PET-OMat-S (machine-learned potential) predicts that NiMn$_3$Li$_4$O$_8$ in R$\bar{3}$m (remark: not the ground state) has a lowest optical phonon at the zone centre (negative if imaginary) of -384.1 cm⁻¹.
DFT-PBEsol gives AlY$_2$N$_3$ in Immm a bulk modulus of 180 GPa.
PBE0 gives Cu$_3$AgO$_2$ in Cmce (ε$_{biax}$ = +2% in the (001) plane) a theoretical smallest direct gap of 2.633 eV.
PW91 predicts that Sc3BPb in Pm-3m (+4.5% shear strain between [110] and [001]) has a density of states within about 0.2 eV of the Fermi level of 0.277 states/eV per atom.
DFT-PBE predicts that ScLaO$_3$ in P3m1 has a mean electron effective mass of 1.04 electron masses.
Measurements on TiBaO3 (Pm-3m) find a band gap of 3.41 eV (thermal gap from high-temperature equilibrium conductivity (above 600 C), conductivity minimum vs PO2). GW (G₀W₀@LDA) gives cubic perovskite TiBaO$_3$ (Pmmm initial structure) a theoretical band gap of 3.09 eV.
DFT-PBEsol predicts that high-temperature clinoenstatite (MgSiO$_3$) has a mean electron effective mass of 0.42 electron masses.
DFT-r2SCAN predicts that Mo2 P4 Ta1 W1 in Pmm2 (under biaxial strain of -0.8% in the (001) plane) has a longest distance from Mo to its first shell of neighbours of 2.477 Å and a strain normal to the (001) plane of 0.650 %.